DFT results

AgCuGa4 (P4/mmm), magnesium replacing silver, 1 of 4 replaced; LDA (remark: doubtful: it includes the strain energy of another functional's geometry); ΔE_sub 0.5 eV
CaCo5 (P6/mmm), lanthanum replacing calcium, 1 of 6 replaced; SevenNet-l3i5 (machine-learned potential); ΔE_sub -0.6 eV
SnS2, Sb substituting for S in a sheet, 1 in 24; LDA (remark: doubtful: it includes the strain energy of another functional's geometry); ΔE_sub 2.5 eV
kesterite-type Cu2S4SnZn, scandium replacing copper (site 1 of 2), 1 of 8 replaced; r2SCAN-L (remark: doubtful: it includes the strain energy of another functional's geometry); ΔE_sub -1.5 eV
BaLa2Te4 (Cmcm), bismuth replacing tellurium (next to 2 Ba and 2 La), 1 of 16 replaced; HSE; ΔE_sub 2.6 eV
WMoGe2Si2 (Amm2), Mn substituting for W, 1 in 6; GGA-PBEsol; ΔE_sub 0.5 eV
Bi2O4Sr (C2/m), barium replacing strontium, 1 of 4 replaced; r2SCAN+D3(BJ)-ATM; ΔE_sub 0.3 eV
C5Ge3Si4Sn4 (P1), iron replacing silicon (site 2 of 4), 1 of 8 replaced; r²SCAN; ΔE_sub 0.9 eV
CuGaHg2Se4 (I-4), tin replacing gallium, 1 of 5 replaced; r2SCAN+rVV10; ΔE_sub 1.4 eV
BaSe2Zn (P42/m), antimony replacing zinc, 1 of 8 replaced; HSE; ΔE_sub 2.2 eV
CdHg3Se3Te (R3m), Bi substituting for Hg, 1 in 12; r2SCAN+D4 (remark: doubtful); ΔE_sub 0.8 eV
α-O8V2Zn3, iridium replacing zinc (site 2 of 2), 1 of 6 replaced; mBEEF (remark: doubtful: it includes the strain energy of another functional's geometry); ΔE_sub 4.1 eV
trirutile-type NiO6Ta2, calcium replacing tantalum, 1 of 8 replaced; r²SCAN (remark: doubtful); ΔE_sub 6.0 eV
AlAs5Ga5Sb (Cm), bismuth replacing antimony, 1 of 4 replaced; MACE-MPA-0 (machine-learned potential); ΔE_sub 0.6 eV
BaSiO3 (P212121), Sn substituting for Si, 1 in 8; HSE; ΔE_sub 5.4 eV
Sn3Ge4SeTe6 (R3m), As substituting for Se, 1 in 4; rev-vdW-DF2 (remark: doubtful: it includes the strain energy of another functional's geometry); ΔE_sub 1.0 eV
P7Ru12Sc2 (P-6), selenium replacing phosphorus (7-fold site), 1 of 14 replaced; SevenNet-l3i5 (machine-learned potential); ΔE_sub 1.4 eV
Th3P4-type La3Te4, sulfur replacing tellurium, 1 of 16 replaced; PET-MAD-S 1.6 (machine-learned potential); ΔE_sub -0.7 eV
As2NbSi2Zr (P4mm), titanium replacing zirconium, 1 of 4 replaced; r2SCAN-L (remark: doubtful: it includes the strain energy of another functional's geometry); ΔE_sub 0.6 eV
Ti2IrGe2 (C2/m), Zn substituting for Ge (4-fold site), 1 in 12; r²SCAN; ΔE_sub 0.4 eV
Ba5Ag3 (P63/mcm), La substituting for Ba (14-fold site), 1 in 20; PET-OMAD-S (machine-learned potential); ΔE_sub 0.1 eV
Ga3Al5As4Sb4 (R3m), Bi substituting for Sb (site 4 of 4), 1 in 12; SevenNet-0 (machine-learned potential); ΔE_sub 0.7 eV
CoPZr4 (P4/mcc), rhodium replacing cobalt, 1 of 4 replaced; LDA (remark: doubtful: it includes the strain energy of another functional's geometry); ΔE_sub -0.8 eV
As2P3SbSc6 (P-1), strontium replacing scandium (next to 2 As, 3 P and 1 Sb), 1 of 18 replaced; PET-OMat-S (machine-learned potential); ΔE_sub 1.6 eV